{"formula": "amorphous InGaZnO4 (a-InGaZnO4)", "case": "O atom (neighbours Ga at 1.87 Å (which has 4 O), Ga at 1.96 Å (5 O), Ga at 2.02 Å (6 O), In at 2.21 Å (6 O)), defect-free, quenched sample 4, 1 eV broadening, energy scale calibrated to ZnO's measured peak", "xc": "LAK with a full core hole on r2SCAN geometries", "remark": "not checked against measurements; a learned potential made the glass", "O K-edge σ_abs at peak 1 of 2 [Mb]": 1.06, "absolute height of the 2nd of 2 peaks in the oxygen K-edge absorption spectrum [Mb]": 0.84}